Task: estimate the a dielectric-dependent hybrid + spin-orbit coupling result for a Sr₀.₅Ba₀.₅HfO₃/SrZrO₃ heterostructure, pseudomorphic on LaIn₀.₅Y₀.₅O₃(001) (remark: this method failed a lab check: barrier for electrons).
Answer: electron barrier from the first layer into the second -0.198 eV

Task: estimate the HSE06 + spin-orbit coupling result for an Al₀.₉₃₇₅Ga₀.₀₆₂₅As₀.₅P₀.₅/GaAs heterostructure, pseudomorphic on GaAs(001).
Answer: electron barrier from the first layer into the second 0.096 eV, hole barrier from the first layer into the second -0.710 eV, computed first layer's gap 1.918 eV and computed second layer's gap 1.304 eV

Q: What does HSE06 + spin-orbit coupling give for a Cd₀.₀₆₂₅Mg₀.₉₃₇₅Se₀.₅Te₀.₅/Hg₀.₃₁₂₅Zn₀.₆₈₇₅S₀.₀₆₂₅Te₀.₉₃₇₅ heterostructure, pseudomorphic on GaSb(001)?
A: The electron barrier from the first layer into the second is -0.641 eV, the hole barrier from the first layer into the second is -1.060 eV, the computed first layer's gap is 2.751 eV and the computed second layer's gap is 1.050 eV.

Task: estimate the HSE06 + spin-orbit coupling result for an In₀.₉₃₇₅Ga₀.₀₆₂₅As₀.₇₅Sb₀.₂₅/InAs heterostructure, pseudomorphic on GaSb(001).
Answer: electron barrier from the first layer into the second -0.071 eV, hole barrier from the first layer into the second 0.260 eV, computed first layer's gap 0.074 eV and computed second layer's gap 0.263 eV

Task: estimate the HSE06 + spin-orbit coupling result for a Cd₀.₅Zn₀.₅Te/Mg₀.₅₆₂₅Zn₀.₄₃₇₅Te heterostructure, pseudomorphic on CdSe₀.₁₈₇₅Te₀.₈₁₂₅(001).
Answer: electron barrier from the first layer into the second 0.513 eV, hole barrier from the first layer into the second 0.375 eV, computed first layer's gap 1.418 eV and computed second layer's gap 2.306 eV

Q: What does HSE06 + spin-orbit coupling give for a MgSe/Zn₀.₃₇₅Hg₀.₆₂₅Se heterostructure, pseudomorphic on InP(001)?
A: The electron barrier from the first layer into the second is -1.840 eV, the hole barrier from the first layer into the second is -1.176 eV, the computed first layer's gap is 3.524 eV and the computed second layer's gap is 0.507 eV.

Task: estimate the HSE06 + spin-orbit coupling result for a Ga₀.₈₁₂₅Al₀.₁₈₇₅N/In₀.₁₈₇₅Al₀.₅₆₂₅Ga₀.₂₅N heterostructure, pseudomorphic on GaN(0001).
Answer: electron barrier from the first layer into the second -0.102 eV, computed first layer's gap 3.572 eV and computed second layer's gap 3.516 eV

Task: estimate the HSE06 + spin-orbit coupling result for ZnS0.875Te0.125/Al0.1875Ga0.8125P on ZnS0.875Te0.125(110) (remark: this method failed a lab check: barrier for electrons).
Answer: electron barrier from the first layer into the second 0.091 eV

Q: What does HSE06 + spin-orbit coupling give for AlAs/In0.0625Al0.9375As0.5P0.5 on GaAs(001)?
A: The electron barrier from the first layer into the second is -0.164 eV, the hole barrier from the first layer into the second is 0.153 eV, the computed first layer's gap is 1.971 eV and the computed second layer's gap is 1.961 eV.

Task: estimate the HSE06 + spin-orbit coupling result for a Zn₀.₃₁₂₅Cd₀.₅Mg₀.₁₈₇₅Se/Zn₀.₁₂₅Mg₀.₈₇₅S₀.₁₂₅Se₀.₈₇₅ heterostructure, pseudomorphic on InP(001).
Answer: electron barrier from the first layer into the second 0.732 eV, hole barrier from the first layer into the second 0.651 eV, computed first layer's gap 1.951 eV and computed second layer's gap 3.334 eV

Task: estimate the a dielectric-dependent hybrid + spin-orbit coupling result for KTaO3/LaScO3 on SrHfO3(001) (remark: this method failed a lab check: barrier for electrons).
Answer: electron barrier from the first layer into the second 2.437 eV

Q: What does HSE06 + spin-orbit coupling give for a GaAs/Al₀.₇₅Ga₀.₂₅As₀.₆₂₅P₀.₃₇₅ heterostructure, pseudomorphic on GaAs(110)?
A: The electron barrier from the first layer into the second is 0.111 eV, the hole barrier from the first layer into the second is 0.561 eV, the computed first layer's gap is 1.304 eV and the computed second layer's gap is 1.977 eV.